With r²SCAN, we obtain for a free-standing 0.18 nm thick (100) film of Mo₃Si (space group Pm3̄n) (1 atomic plane(s), mixed Mo-Si plane exposed top and bottom) (remark: this method missed its lab check on elements' work functions; partly reconstructed from the ideal cut; magnetic here, unlike the bulk, perhaps spuriously; counted from a Fermi level inside its gap) a Φ of 4.04 eV. With LAK on r²SCAN geometries, we obtain for an O atom (bonded to 1 Ga and 2 Zn; 3.14 Å from the defect) at an O vacancy with one H 4.0 Å away (charge -1; as H on metal; the missing O was bonded to 2 Ga and 2 Zn; the metals nearest to the vacant site are Ga at 1.3 Å, Zn at 1.8 Å, Zn at 2.1 Å, Zn at 3.2 Å and Zn at 3.4 Å) in a-GaZnO (Ga:Zn = 1:1) (remark: such values missed their lab check; a learned potential made the glass; metals trap two of the electrons) a ¹⁷O quadrupolar coupling constant C_Q of 4.52 MHz. Calculations on polar orthorhombic (Pca21) HfO2 with S on 1.56% of the anion sites (stress-free, Hf32O63S cell, uniform polarization reversal through the tetragonal structure) with r²SCAN (remark: the same calculation in r2SCAN+rVV10 missed its lab check; the tetragonal structure is no minimum here, so the path may pass by others; real films switch at far lower fields) yield an intrinsic coercive field from the maximum slope of the switching path, forward of 16.3 MV/cm and an intrinsic coercive field from the maximum slope of the switching path, backward of 16.4 MV/cm. With RPBE//r²SCAN+rVV10, we obtain for the reaction O-SiH3* + H2O → O-SiH2(OH)* + H2 (co-reactant's ligand exchange; following O-H* + SiH3(NiPr2) → O-SiH3* + HNiPr2; the grafted Si is bonded to two O of the surface) on (1̄11) surface of monoclinic HfO₂, hydroxylated with 2.3 terminal and 2.3 bridging OH per nm² (1.31 nm² supercell) (remark: not checked against measurements; a state may be no true minimum) a reaction energy ΔE from non-interacting reactants to adsorbed products, desorption not included of -1.25 eV and an E_des of the gas-phase product of -0.06 eV. With r²SCAN, we obtain for an O atom (bonded to 1 In and 2 Ga; 3.90 Å from the defect) at an O vacancy holding one H (charge -1; as H on metal; the missing O was bonded to 2 In, 1 Ga and 1 Zn; nearest metals In at 1.7 Å, Ga at 2.0 Å, In at 2.4 Å, Zn at 2.7 Å and Zn at 3.4 Å) in a-InGaZnO₄ at a low density of 4.75 g/cm³ (remark: such values missed their lab check; a learned potential made the glass; it may ionize in a larger cell; metals trap two of the electrons, and in HSE06 such forms are almost never as stable as charge +1) a ¹⁷O quadrupolar coupling constant C_Q of 4.92 MHz and a quadrupolar asymmetry parameter ηQ of 0.44. Calculations on an O atom (neighbours Ga at 1.88 Å (which has 4 O), In at 2.09 Å (5 O), In at 2.13 Å (5 O); 2.59 Å from the defect) at an O vacancy (charge +2; the missing O was bonded to 4 In; nearest metals In at 2.1 Å, In at 2.2 Å, In at 2.4 Å, In at 2.7 Å and In at 3.2 Å) in a-InGaO (In:Ga = 2:1) with HSE06 on r²SCAN geometries (remark: such values missed their lab check; a learned potential made the glass) yield a ¹⁷O quadrupolar coupling constant C_Q of 5.22 MHz and a quadrupolar asymmetry parameter ηQ of 0.20. With r²SCAN+rVV10, we obtain for the reaction O-WF5* + AlMe3 → O-WMeF4* + AlMe2F (ligand swap with a co-reactant; following O-H* + WF6 → O-WF5* + HF; the grafted W is bonded to one O of the surface) on α-cristobalite SiO2(101) with 4.9 single silanols per nm² (1.63 nm² cell) a zero-point energy correction to the activation energy from the adsorbed state of 0.02 eV, a difference in zero-point energy between the transition state and the separated reactants of 0.09 eV, a zero-point vibrational energy (ZPVE) correction to the adsorption energy of the reactant before it reacts of 0.07 eV and a zero-point vibrational energy (ZPVE) correction to the reaction energy between separated reactants and separated products of 0.03 eV. With CCSD(T) with measured sublimation enthalpies, we obtain for the reaction Ni(Me-amd)2(g) + 8 O3(g) → Ni(s) + 4 CO2(g) + 4 HCN(g) + 7 H2(g) + 8 O2(g) (Me-amd: N,N'-dimethylacetamidinate) a reaction enthalpy at 298 K of -24.45 eV. Calculations on SiH₂Cl₂* → SiH₂Cl* + Cl* on Co/Si-terminated CoSi(100) with 0.6 iPr-dad per nm² (1.56 nm² cell, iPr-dad: 1,4-diisopropyl-1,4-diazabutadiene) with RPBE//rev-vdW-DF2 (remark: the barrier may be far too high, as the path may not begin at the reactant's lowest pose) yield an Ea,rev (from separately adsorbed products) of 0.59 eV and a saddle-point energy with respect to the gaseous reactant of -0.19 eV. Calculations on an I atom (bonded to Si) of intact adsorbed SiH2I2 on clean, dimerized Si₀.₅Ge₀.₅(100) with p(2x2) dimer buckling (adsorption density 0.82 nm⁻²) with r²SCAN+rVV10 (remark: one random arrangement of the alloy; at best metastable, as a reacted form is lower) yield an internuclear distance of the iodine-silicon bond of 2.43 Å and a height above the topmost non-hydrogen atom of the adsorbate-free surface of 3.6 Å. With rev-vdW-DF2, we obtain for RuO4 adsorbed on Ru(0001) precovered with 5.9 CO per nm² (1.02 nm² cell) (remark: an adsorbed state may be short-lived; it may split as it lands) a shortest adsorbate-surface Ru-Ru bond length of 2.48 Å. With rev-vdW-DF2, we obtain for C adsorbed on Sc-terminated ScSi(010) (axis convention c < a < b, Γ_C = 1.7 nm⁻², preferred site) a height of the carbon atom over the uppermost atoms of the pristine surface of -0.10 Å, a distance from the carbon atom to its nearest silicon neighbor of 1.91 Å, a distance from the carbon atom to its nearest scandium neighbor of 2.07 Å and a Bader charge on C of -2.26 e. With ωB97X-D3(BJ), we obtain for the homogeneous gas reaction in which TiH₃Cl and AlH₃ swap ligands to yield TiH₄ and AlH₂Cl a length of the first reactant's titanium–chlorine bond undergoing reaction of 2.17 Å, a Mayer bond order of the first reactant's reacting titanium–chlorine bond of 1.12, a Ti partial charge in the first reactant (Hirshfeld scheme) of 0.52 e, a r(Al-H) for the reacting bond of reactant 2 of 1.59 Å, an Al–H Mayer bond order in the second reactant (reacting bond) of 0.95 and a net atomic charge of Al in the second reactant from Hirshfeld analysis of 0.49 e. Calculations on 4H-SiC(112̄0), clean before adsorbing 3.7 H nm⁻² (1.07 nm² surface cell) with r²SCAN+rVV10 yield an initial mean Bader charge of surface Si later bonded to 1 added H of 2.76 e, a mean Bader charge of surface Si bonded to 1 added H, after modification of 2.89 e, a mean interatomic distance, prior to modification, along the Si–C back bonds that stay intact, for surface Si binding 1 added H of 1.796 Å and a mean bond distance from surface Si carrying 1 added H to its back-bonded C neighbours, intact bonds, after modification of 1.876 Å. With HSE06, we obtain for a Ta_{Al} center in alpha-Al₂O₃ (space group R3̄c) (charge -1, spin 3/2, about C3 symmetry, nucleus: Ta with 6 O at 2.11 to 2.16 Å, part of the defect and with the most spin) a spin density integrated over the atom's Voronoi cell of 2.045 electrons, a s-orbital spin population in the atom's PAW sphere of 0.204 electrons, a PAW-sphere p spin population of the atom of 0.001 electrons, a Nd↑ − Nd↓ in the atom's PAW sphere of 1.983 electrons and a f component of the site's PAW-sphere spin magnetisation of 0.002 electrons. Calculations on an intermediate of the gas-phase ligand exchange TiCpCl3 + Al(CH3)3 → Ti(CH3)Cl3 + Al(CH3)2Cp (singlet, with both the old and the new bonds) with PBE0-D3(BJ)//ωB97X-D3(BJ) (remark: not checked against measurements) yield a H − H(separated reactants) at 298 K of 97.1 kJ mol⁻¹. With HSE06, we obtain for a Si atom (bonded to 3 Si at 2.35 to 2.42 Å; 0.0 Å from the defect's centre; 0.6 Å into the Si from the Si/SiO2 interface at the channel's upper face) at a Si dangling bond (backed by three Si) (charge 0; spin moment 1 μB; 0.6 Å into the Si from the Si/SiO2 interface at the channel's upper face) in a stack of Hf₀.₅Zr₀.₅O₂/SiO₂ gate stack on Si(001) (remark: one small model of the interface) a ground-state IAO charge of Si of -0.04 e. Calculations on gaseous Pt(OH)F5 with ωB97M-V//ωB97X-D3(BJ) yield a ground-state spin multiplicity of 3. Calculations on an O atom (neighbours Zn at 1.90 Å (which has 4 O), Zn at 1.95 Å (4 O), Zn at 2.01 Å (4 O), In at 2.16 Å (5 O)) in a-InZnO (In:Zn = 1:3) (quenched sample no. 7, free of defects) with r²SCAN (remark: not checked against measurements; a learned potential made the glass) yield an initial-state contribution to the O 1s binding energy shift from the average over O atoms in the defect-free film of 0.12 eV. With r²SCAN+rVV10, we obtain for a vacuum-separated Hf₀.₅Zr₀.₅O₂ (1̄11) slab containing 6 cation layers and constructed from the monoclinic structure (space group P21/c) (Hf and Zr on alternating cation planes, unpassivated surfaces, 2 Lu_Hf and 1 V_O per 44 Å² supercell, dopants in the first (outermost) cation layer) (remark: not checked against measurements) an average effective coordination number of Lu of 5.35, a ⟨d_bond⟩ of Lu of 2.201 Å, an average q_Bader(Lu) of 2.12 e, a Lu–Lu nearest-neighbour separation of 3.45 Å, a shortest Lu–V_O distance of 2.18 Å and an average bond vector change in regions remote from the dopants of 0.00 Å. With DD-PBE0 on HSE06 geometries, we obtain for a Nb_{Ge} center in diamond-cubic Ge (space group Fd3̄m) (at the measured lattice, charge -1, spin 1, about Td symmetry, nucleus: Nb with 4 Ge at 2.53 Å, part of the defect and with the most spin) (remark: not checked against measurements) a ⁹³Nb quadrupole coupling constant e²Qq/h of 0.00 MHz. Calculations on an ordered alloy with Os on 1 of 16 Cu sites in Cu (space group Fm3̄m) (neutral Cu₁₅Os cell with Im-3m symmetry, [110] tension, lateral contraction and shears free to relax) with r²SCAN (remark: run without spin, though a magnetic state lies lower at the highest stress) yield a d(Cu–Cu) (most elongated Cu–Cu bond, tensile strain ε = 7.5%) of 2.766 Å and a d(Cu–Cu) (most elongated Cu–Cu bond, tensile strain ε = 10%) of 2.846 Å. With harmonic transition-state theory on RPBE//rev-vdW-DF2, we obtain for the dissociation of adsorbed PF into adsorbed F and P on Al-terminated Ni₂Al₃(101̄1) a log10(kf/s⁻¹) at 200 °C of 7.9, a log10(kf/s⁻¹) at 300 °C of 8.7, a log10(kf/s⁻¹) at 400 °C of 9.3 and a log10 of the reverse reaction rate per site in s⁻¹ at unit coverages and 300 °C of -10.0. Calculations on Ti_{Mg}–V_{Mg} in rocksalt MgO (-2 charge state, total spin 1, close to C2v) with HSE06 yield a total spin population on the Mg atoms of 0.07 electrons, a total spin population on the O atoms of 0.25 electrons and a total spin population on the Ti atoms of 1.68 electrons.